Computed values

LaAlF$_6$ (space group Fm-3m, #225)
functional: r²SCAN
minimum optical phonon frequency ω$_{min}$ at the Γ point (imaginary modes negative): -27.35 1/cm